When an In atom (with a share of the trapped electrons; neighbours O at 2.15, 2.17, 2.28 and 2.40 Å; nearest metal In at 2.83 Å; 1.9 Å from the defect) at an O vacancy (charge 0; the missing O was bonded to 3 In; nearest metals In at 1.8 Å, In at 1.9 Å, In at 2.7 Å, Zn at 3.0 Å and Zn at 3.3 Å) in amorphous In-Zn oxide (In:Zn = 1:1) is calculated with LAK ΔSCF on r2SCAN geometries (remark: not checked against measurements; a learned potential made the glass), the core-level In 3d binding-energy shift (relative to its element's mean in the defect-free film) is 0.20 eV. We ran r2SCAN ΔSCF on an In atom (with a share of the trapped electrons; neighbours O at 2.08, 2.12, 2.25 and 2.31 Å; nearest metal In at 2.93 Å; 2.76 Å from the defect) at interstitial H (charge -1; as a hydroxyl; nearest metals Zn at 2.4 Å, Ga at 2.5 Å, Ga at 2.6 Å, In at 2.8 Å and Ga at 2.8 Å) in amorphous In-Ga-Zn oxide (In:Ga:Zn = 2:1:2) (remark: not checked against measurements; a learned potential made the glass; the structure isn't a minimum in HSE06; it may ionize in a larger cell; metals trap two of the electrons, and in HSE06 such forms are almost never as stable as charge +1; includes a lasting rearrangement of the glass; without the cell's charged background, about 0.2 eV higher per unit of positive charge) and found that its core-level In 3d binding-energy shift (relative to its element's mean in the defect-free film) is -0.38 eV. We ran LAK ΔSCF on r2SCAN geometries on an In atom (with a share of the trapped electrons; neighbours O at 2.26, 2.41, 2.52 and 2.54 Å; nearest metal In at 3.18 Å; 2.66 Å from the defect) at interstitial H (charge -1; as a hydroxyl; nearest metals Zn at 2.6 Å, In at 2.7 Å, In at 2.7 Å, In at 2.7 Å and In at 2.9 Å) in a-InGaZnO4 obtained at a quenching rate of 270 K ps⁻¹ (remark: not checked against measurements; a learned potential made the glass; it may ionize in a larger cell; metals trap two of the electrons, and in HSE06 such forms are almost never as stable as charge +1; without the cell's charged background, about 0.2 eV higher per unit of positive charge) and found that its core-level In 3d binding-energy shift (relative to its element's mean in the defect-free film) is -0.80 eV. When the nearest metal to an H on metal at an O vacancy holding two H (charge 0) in amorphous In-Ga-Zn oxide (In:Ga:Zn = 4:2:3) is calculated with r2SCAN ΔSCF (remark: not checked against measurements; a learned potential made the glass), the core-level In 3d binding-energy shift (relative to its element's mean in the defect-free film, mean over 8 sites where that is In) is -0.02 eV, the core-level In 3d binding-energy shift (relative to its element's mean in the defect-free film, lowest of 8 sites where that is In) is -0.28 eV, the core-level In 3d binding-energy shift (relative to its element's mean in the defect-free film, highest of 8 sites where that is In) is 0.13 eV and the scatter (1σ) of the core-level In 3d binding-energy shift (over 8 sites where that is In) is 0.13 eV. When an In atom (with a share of the trapped electrons; neighbours O at 2.07, 2.11, 2.14 and 2.50 Å; nearest metal Ga at 2.78 Å; 1.57 Å from the defect) at an O vacancy (charge 0; the missing O was bonded to 2 In and 1 Ga; nearest metals In at 1.6 Å, Ga at 1.9 Å, In at 2.0 Å, Ga at 3.2 Å and Ga at 3.2 Å) in amorphous In-Ga-Zn oxide (In:Ga:Zn = 1:3:2) is calculated with HSE06 ΔSCF on r2SCAN geometries (remark: not checked against measurements; a learned potential made the glass), the core-level In 3d binding-energy shift (relative to its element's mean in the defect-free film) is -0.21 eV. We ran HSE06 ΔSCF on r2SCAN geometries on an In atom (with a share of the trapped electrons; neighbours O at 2.15, 2.17 and 2.36 Å; nearest metal Ga at 2.69 Å; 3.96 Å from the defect) at interstitial H (charge -1; as a hydroxyl; nearest metals Zn at 2.5 Å, Ga at 2.5 Å, In at 2.7 Å, Ga at 2.8 Å and Ga at 2.8 Å) in amorphous oxide with a metal composition of In:Ga:Zn = 2:2:1 (remark: not checked against measurements; a learned potential made the glass; metals trap two of the electrons, and in HSE06 such forms are almost never as stable as charge +1; without the cell's charged background, about 0.2 eV higher per unit of positive charge) and found that its core-level In 3d binding-energy shift (relative to its element's mean in the defect-free film) is -0.01 eV. We ran r2SCAN ΔSCF on an In atom (with a share of the trapped electrons; neighbours O at 2.08, 2.12, 2.17 and 2.17 Å; nearest metal Ga at 2.77 Å; 2.55 Å from the defect) at an O vacancy holding one H (charge -1; as H on metal; the missing O was bonded to 1 In and 2 Zn; nearest metals Zn at 1.9 Å, Zn at 1.9 Å, In at 2.5 Å, Zn at 3.0 Å and Ga at 3.1 Å) in amorphous oxide with a metal composition of In:Ga:Zn = 1:1:4 (remark: not checked against measurements; a learned potential made the glass; metals trap two of the electrons, and in HSE06 such forms are almost never as stable as charge +1; includes a lasting rearrangement of the glass; without the cell's charged background, about 0.2 eV higher per unit of positive charge) and found that its core-level In 3d binding-energy shift (relative to its element's mean in the defect-free film) is -0.22 eV. We ran r2SCAN ΔSCF on an In atom (neighbours O at 2.08, 2.09, 2.12, 2.14, 2.26 and 2.27 Å; nearest metal In at 3.13 Å; 2.58 Å from the defect) at interstitial H (charge +1; as a hydroxyl; nearest metals In at 2.4 Å, In at 2.6 Å, In at 2.8 Å, In at 2.9 Å and In at 3.4 Å) in amorphous oxide with a metal composition of In:Ga:Zn = 3:1:2 (remark: not checked against measurements; a learned potential made the glass; without the cell's charged background, about 0.2 eV higher per unit of positive charge) and found that its core-level In 3d binding-energy shift (relative to its element's mean in the defect-free film) is -0.36 eV. We ran HSE06 ΔSCF on an In atom (bonded to 1 H at 1.76 Å, 1 O at 2.24 Å and 2 As at 2.57 to 2.63 Å; 1.0 Å into the InAs from the interface) in a stack of HfO2/In-terminated InAs(001) (remark: atoms' shifts narrowly missed their lab check; one small model of the interface) and found that its core-level In 3d binding-energy shift (relative to the mean line inside the InAs) is -0.07 eV. We ran r2SCAN ΔSCF on an In atom (neighbours O at 2.09, 2.10, 2.19 and 2.19 Å; H at 1.79 Å; nearest metal In at 3.25 Å; 1.79 Å from the defect) at an O vacancy holding one H (charge -1; as H on metal; the missing O was bonded to 3 In; nearest metals In at 1.7 Å, In at 1.9 Å, In at 2.4 Å, Ga at 3.4 Å and In at 3.4 Å) in amorphous InGaO_x (In/Ga = 1/1) (remark: not checked against measurements; a learned potential made the glass; metals trap two of the electrons, and in HSE06 such forms are almost never as stable as charge +1; without the cell's charged background, about 0.2 eV higher per unit of positive charge) and found that its core-level In 3d binding-energy shift (relative to its element's mean in the defect-free film) is -0.74 eV. When an In atom (with a share of the trapped electrons; neighbours O at 2.07, 2.13, 2.18 and 2.37 Å; nearest metal In at 2.88 Å; 2.19 Å from the defect) at an O vacancy holding one H (charge -1; as H on metal; the missing O was bonded to 4 In; nearest metals In at 2.0 Å, In at 2.1 Å, In at 2.2 Å, In at 2.8 Å and Ga at 3.3 Å) in amorphous In-Ga oxide (In:Ga = 1:2) is calculated with LAK ΔSCF on r2SCAN geometries (remark: not checked against measurements; a learned potential made the glass; metals trap two of the electrons, and in HSE06 such forms are almost never as stable as charge +1; without the cell's charged background, about 0.2 eV higher per unit of positive charge), the core-level In 3d binding-energy shift (relative to its element's mean in the defect-free film) is -0.49 eV. We ran HSE06 ΔSCF on an In atom (bonded to 4 O at 2.07 to 2.42 Å and 1 N at 2.10 Å; bonded to the added N; 2.3 Å into the amorphous In2O3 from the interface) at an O vacancy with added NH (charge 0; 1.0 Å into the amorphous In2O3 from the interface) in a stack of HfO2 on In2O3 (both amorphous) (remark: atoms' shifts narrowly missed their lab check; one small model of the interface) and found that its core-level In 3d binding-energy shift (relative to the same atom without the defect) is -0.15 eV. When the (H_i–C_O) defect complex in bixbyite In2O3 (Ia-3) (charge +1, atom: In with 1 C at 2.09 Å and 5 O at 2.11 to 2.57 Å, 2.1 Å from the defect) is calculated with HSE06 ΔSCF on r2SCAN geometries (remark: such values missed their lab check, which had only other elements), the core-level In 3d binding-energy shift (relative to the same site in the perfect crystal) is 0.01 eV and the core-level In 3d binding-energy shift (relative to the mean over In's sites in the perfect crystal) is 0.03 eV. We ran r2SCAN ΔSCF on an In atom (neighbours O at 2.10, 2.12, 2.22, 2.25 and 2.64 Å; H at 1.79 Å; nearest metal Ga at 3.25 Å; 1.79 Å from the defect) at interstitial H (charge -1; as H on metal; nearest metals In at 1.8 Å, Ga at 1.8 Å, Zn at 2.8 Å, Ga at 3.0 Å and In at 3.1 Å) in amorphous In-Ga-Zn oxide (In:Ga:Zn = 2:3:1) (remark: not checked against measurements; a learned potential made the glass; usually not the lowest form at this charge; without the cell's charged background, about 0.2 eV higher per unit of positive charge) and found that its core-level In 3d binding-energy shift (relative to its element's mean in the defect-free film) is -0.08 eV. When an In atom (neighbours O at 2.02, 2.03, 2.09 and 2.16 Å; nearest metal In at 3.23 Å; 2.1 Å from the defect) at an O vacancy (charge +2; the missing O was bonded to 3 In; nearest metals In at 2.1 Å, In at 2.2 Å, In at 2.3 Å, In at 3.2 Å and In at 3.3 Å) in amorphous oxide with a metal composition of In:Ga:Zn = 3:1:1 is calculated with LAK ΔSCF on r2SCAN geometries (remark: not checked against measurements; a learned potential made the glass; without the cell's charged background, about 0.2 eV higher per unit of positive charge), the core-level In 3d binding-energy shift (relative to its element's mean in the defect-free film) is 0.37 eV. We ran r2SCAN ΔSCF on an In atom (with a share of the trapped electrons; neighbours O at 2.12, 2.25, 2.27 and 2.64 Å; nearest metal In at 3.19 Å; 2.48 Å from the defect) at interstitial H (charge -1; as a hydroxyl; nearest metals In at 2.5 Å, Zn at 2.6 Å, In at 2.7 Å, In at 2.7 Å and In at 3.0 Å) in amorphous In-Ga-Zn oxide (In:Ga:Zn = 4:1:1) (remark: not checked against measurements; a learned potential made the glass; it may ionize in a larger cell; metals trap two of the electrons, and in HSE06 such forms are almost never as stable as charge +1; without the cell's charged background, about 0.2 eV higher per unit of positive charge) and found that its core-level In 3d binding-energy shift (relative to its element's mean in the defect-free film) is -0.73 eV. When an In atom (neighbours O at 2.09, 2.13, 2.19, 2.20 and 2.28 Å; H at 2.00 Å; nearest metal Zn at 2.82 Å; 2.0 Å from the defect) at interstitial H (charge -1; as H on metal; nearest metals In at 2.0 Å, In at 2.1 Å, Zn at 2.4 Å, Zn at 2.6 Å and Zn at 2.7 Å) in amorphous In-Zn oxide (In:Zn = 1:3) is calculated with LAK ΔSCF on r2SCAN geometries (remark: not checked against measurements; a learned potential made the glass; usually not the lowest form at this charge; without the cell's charged background, about 0.2 eV higher per unit of positive charge), the core-level In 3d binding-energy shift (relative to its element's mean in the defect-free film) is -0.39 eV. We ran LAK ΔSCF on r2SCAN geometries on an In atom (with a share of the trapped electrons; neighbours O at 2.14, 2.16, 2.20 and 2.34 Å; nearest metal In at 3.08 Å; 3.84 Å from the defect) at interstitial H (charge -1; as a hydroxyl; nearest metals In at 2.7 Å, In at 2.8 Å, In at 2.8 Å, In at 2.8 Å and In at 2.9 Å) in amorphous InZnO_x (In/Zn = 5/1) (remark: not checked against measurements; a learned potential made the glass; metals trap two of the electrons, and in HSE06 such forms are almost never as stable as charge +1; includes a lasting rearrangement of the glass; without the cell's charged background, about 0.2 eV higher per unit of positive charge) and found that its core-level In 3d binding-energy shift (relative to its element's mean in the defect-free film) is -0.20 eV. We ran HSE06 ΔSCF on r2SCAN geometries on an In atom (neighbours O at 2.06, 2.14, 2.21 and 2.30 Å; H at 1.78 Å; nearest metal In at 3.14 Å; 1.78 Å from the defect) at an O vacancy holding one H (charge -1; as H on metal; the missing O was bonded to 3 In and 1 Zn; nearest metals In at 2.0 Å, In at 2.1 Å, Zn at 2.3 Å, In at 2.5 Å and Zn at 3.3 Å) in amorphous In-Ga-Zn oxide (In:Ga:Zn = 2:1:1) (remark: not checked against measurements; a learned potential made the glass; it may ionize in a larger cell; metals trap two of the electrons, and in HSE06 such forms are almost never as stable as charge +1; includes a lasting rearrangement of the glass; without the cell's charged background, about 0.2 eV higher per unit of positive charge) and found that its core-level In 3d binding-energy shift (relative to its element's mean in the defect-free film) is -0.05 eV. We ran PBEsol ΔSCF on r2SCAN geometries on the (V_P–V_In) defect complex in InP (charge -2, atom: In with 4 P at 2.52 to 2.59 Å, 4.0 Å from the defect) (remark: such values missed their lab check, which had only other elements; one k-point can split like atoms by about 0.3 eV) and found that its core-level In 3d binding-energy shift (relative to the perfect crystal) is -0.67 eV. We ran LAK ΔSCF on r2SCAN geometries on an In atom (with a share of the trapped electrons; neighbours O at 2.10, 2.17, 2.38 and 2.42 Å; nearest metal In at 2.81 Å; 3.99 Å from the defect) at interstitial H (charge -1; as a hydroxyl; nearest metals Zn at 2.3 Å, Zn at 2.4 Å, Ga at 2.5 Å, In at 2.7 Å and In at 3.0 Å) in amorphous oxide with a metal composition of In:Ga:Zn = 1:2:1 (remark: not checked against measurements; a learned potential made the glass; metals trap two of the electrons, and in HSE06 such forms are almost never as stable as charge +1; without the cell's charged background, about 0.2 eV higher per unit of positive charge) and found that its core-level In 3d binding-energy shift (relative to its element's mean in the defect-free film) is -0.46 eV. When an In atom (with a share of the trapped electrons; neighbours O at 2.05, 2.10 and 2.24 Å; nearest metal Ga at 2.62 Å; 2.09 Å from the defect) at an O vacancy holding one H (charge -1; as H on metal; the missing O was bonded to 2 In, 1 Ga and 1 Zn; nearest metals Ga at 2.1 Å, In at 2.1 Å, Zn at 2.4 Å, In at 2.5 Å and In at 3.6 Å) in amorphous oxide with a metal composition of In:Ga:Zn = 3:2:1 is calculated with HSE06 ΔSCF on r2SCAN geometries (remark: not checked against measurements; a learned potential made the glass; metals trap two of the electrons, and in HSE06 such forms are almost never as stable as charge +1; includes a lasting rearrangement of the glass; without the cell's charged background, about 0.2 eV higher per unit of positive charge), the core-level In 3d binding-energy shift (relative to its element's mean in the defect-free film) is -0.11 eV. When an In atom (with a share of the trapped electrons; neighbours O at 2.11, 2.15, 2.16 and 2.16 Å; nearest metal In at 3.05 Å; 1.97 Å from the defect) at an O vacancy (charge 0; the missing O was bonded to 4 In; nearest metals In at 2.0 Å, In at 2.0 Å, In at 2.5 Å, In at 3.0 Å and Zn at 3.4 Å) in amorphous oxide with a metal composition of In:Ga:Zn = 10:1:1 is calculated with HSE06 ΔSCF on r2SCAN geometries (remark: not checked against measurements; a learned potential made the glass; it may ionize in a larger cell), the core-level In 3d binding-energy shift (relative to its element's mean in the defect-free film) is -0.63 eV. We ran PBEsol ΔSCF on HSE06 geometries on an In atom (bonded to 6 O at 2.11 to 2.28 Å; 3.4 Å into the amorphous InGaZn4O7 from the interface) in a stack of Al2O3 on InGaZn4O7 (both amorphous) (remark: atoms' shifts narrowly missed their lab check; one small model of the interface) and found that its core-level In 3d binding-energy shift (relative to the mean line inside the amorphous InGaZn4O7) is -0.59 eV, its initial-state part of the In 3d shift (relative to the mean line inside the amorphous InGaZn4O7) is -0.71 eV and its final-state (screening) part of the In 3d shift (relative to the mean line inside the amorphous InGaZn4O7) is 0.12 eV.